Computed values

Crystal	Symmetry	Case	Method	Remark	Energy of formation [eV]
HfTi3VN5	Cm	neutral vacant titanium site (site 3 of 3), supercell size: 30 atoms, reference: pure elements	GGA-PBEsol	-	3.36
TiMoCo6	P4/mmm	neutral titanium-on-cobalt antisite defect (next to 8 Co and 4 Ti), supercell size: 32 atoms, reference: pure elements	HSE	doubtful: it includes the strain energy of another functional's geometry	-0.18
LaMn4Al8	I4/mmm	neutral aluminum-on-manganese antisite defect, supercell size: 26 atoms, reference: pure elements	HSE	not the ground state; doubtful: it includes the strain energy of another functional's geometry	0.11
LiSnAs	R-3m	neutral Sn vacancy, 24-atom cell, from the pure elements	PET-OMat-S+D3(BJ) (machine-learned potential)	-	1.65
ordered In0.8Ga0.2N	R3m	neutral vacant nitrogen site (site 3 of 5), supercell size: 30 atoms, reference: pure elements	r²SCAN+D3(BJ)	-	1.78
Cs3PS3	R3m	neutral native cesium interstitial, supercell size: 56 atoms, reference: pure elements	r²SCAN+D4	-	2.14
ScV2Ga4	I4/mmm	neutral vacant gallium site, supercell size: 28 atoms, reference: pure elements	r²SCAN+D3(BJ)-ATM	-	2.58
Ga8P3As4Sb	Pm	neutral phosphorus-on-arsenic antisite defect (site 3 of 4), supercell size: 32 atoms, reference: pure elements	GGA-PBEsol	-	-0.15
ScMn6GaGe5	P-6m2	neutral manganese-on-germanium antisite defect (site 3 of 4), supercell size: 39 atoms, reference: pure elements	r²SCAN	-	1.34
MgLaScIn	F-43m	neutral oxygen in an interstitial position, supercell size: 32 atoms, reference: pure elements	GGA-PBEsol	-	-4.62
CdZn2Se3	I-4m2	neutral vacant zinc site, supercell size: 30 atoms, reference: pure elements	HSE	doubtful: it includes the strain energy of another functional's geometry	4.51
BaSrGa2Al2	P4mm	neutral hydrogen in an interstitial position, supercell size: 24 atoms, reference: pure elements	PET-OMat-S (machine-learned potential)	-	-0.32
Ti5Pt3	P63/mcm	neutral platinum-on-titanium antisite defect (15-fold site), 32-atom host supercell, Ti-rich regime	SOGGA	doubtful: it includes the strain energy of another functional's geometry	2.19
V3Pd4	P6/mmm	neutral vacant vanadium site, 28-atom host supercell, Pd-rich regime	r²SCAN	-	1.12
Sb3Se4	-	neutral vacant antimony site (site 1 of 2) in a sheet, 28-atom host supercell, Sb-rich regime	PET-OMat-S (machine-learned potential)	-	-0.70
Hf3S5Te	P31m	neutral vacant sulfur site (site 1 of 2), supercell size: 27 atoms, reference: pure elements	DFT-LDA	doubtful: it includes the strain energy of another functional's geometry	3.73
Na3Ba3PBi2	P31m	neutral vacant barium site, supercell size: 27 atoms, reference: pure elements	r²SCAN+D3(BJ)	-	4.04
Sn3GeSi8	P3m1	neutral vacant tin site (next to 3 Ge and 1 Sn), supercell size: 48 atoms, reference: pure elements	HSE	doubtful: it includes the strain energy of another functional's geometry	2.58
YHfGe	P4/nmm	neutral vacant yttrium site, supercell size: 24 atoms, reference: pure elements	GGA-PBEsol	-	3.82
WTiSn2S8	C2/m	neutral vacant tin site, supercell size: 24 atoms, reference: pure elements	r²SCAN	-	3.32
Ca2Ir2Al3	C2/m	neutral vacant calcium site, supercell size: 28 atoms, reference: pure elements	optB88-vdW	doubtful: it includes the strain energy of another functional's geometry	3.10
HgZn2SSe2	Pm	neutral vacant zinc site (site 1 of 4), supercell size: 24 atoms, reference: pure elements	HSE	doubtful: it includes the strain energy of another functional's geometry	4.23
MnIr8	I4/mmm	neutral nitrogen in an interstitial position, 27-atom host supercell, Mn-rich regime	GGA-PBEsol	-	2.34
FeAg3F7	Cmmm	neutral vacant silver site (8-fold site), supercell size: 33 atoms, reference: pure elements	rMS-RPBEl	not the ground state; doubtful: it includes the strain energy of another functional's geometry	0.20
Sn3Ge2Si7	Cm	neutral Si vacancy (site 3 of 7), 36-atom cell, from the pure elements	HSE	doubtful: it includes the strain energy of another functional's geometry	0.49
MgSc2Al9	P4/mmm	neutral Sc-on-Mg antisite, 48-atom cell, from the pure elements	PET-OMAD-S (machine-learned potential)	-	-1.89
MnGa2S3Te	P1	neutral gallium-on-tellurium antisite defect, supercell size: 35 atoms, reference: pure elements	SOGGA	doubtful: it includes the strain energy of another functional's geometry	1.81
Y4GaAsS2	P2/m	neutral gallium-on-sulfur antisite defect (site 1 of 2), supercell size: 32 atoms, reference: pure elements	r²SCAN+D3(BJ)	-	4.34
Ba2CaAu	P4/mmm	neutral vacant gold site, supercell size: 32 atoms, reference: pure elements	r²SCAN	-	1.68
Sc2ZrPd3	P4/mmm	neutral B interstitial, 24-atom cell, from the pure elements	MACE-MPA-0 (machine-learned potential)	-	0.00
BaPdZnAl	R3m	neutral palladium-on-aluminum antisite defect, supercell size: 32 atoms, reference: pure elements	HSE	doubtful: it includes the strain energy of another functional's geometry	-0.16
Cu3PS4	P-43m	neutral S-on-Cu antisite, 32-atom cell, from the pure elements	HSE	doubtful: it includes the strain energy of another functional's geometry	3.07